Simulation summary

## Ni2GaAl in P4/mmm
RPA@r²SCAN results
ΔHf: -0.50 eV atom⁻¹

## tetragonal NbZn2Al3 in P4/mmm
PBEsol results
ΔHf: -0.07 eV atom⁻¹

## rhombohedral Cs4PI in R-3m
PET-OMat-S (machine-learned potential) results
ΔHf: -0.67 eV atom⁻¹

## trigonal Nb3Al3Si2C4 in P-3m1
HSE06 results
ΔHf: -0.19 eV atom⁻¹

## tetragonal Ag2ZnSiTe4 in I-4
LDA results
ΔHf: -0.12 eV atom⁻¹

## PbWF6 in R-3
optB86b-vdW results
remark: doubtful: it includes the strain energy of another functional's geometry
ΔHf: -2.33 eV atom⁻¹

## tetragonal In2Al2PSb3 in P-4m2
LDA results
ΔHf: -0.14 eV atom⁻¹

## tetragonal HfSn2 in I4/mcm
PET-MAD-S 1.6 (machine-learned potential) results
ΔHf: -0.14 eV atom⁻¹